- SrPd7ClF15 in R3, element: Pd: r²SCAN+U+V (U and V by linear response) maximum local magnetic moment (r2SCAN+U+V) 1.50 μB
- MnV2Se3 in P63/mmc, element: V: r²SCAN+U+V (U and V by linear response) maximum local magnetic moment (r2SCAN+U+V) 4.57 μB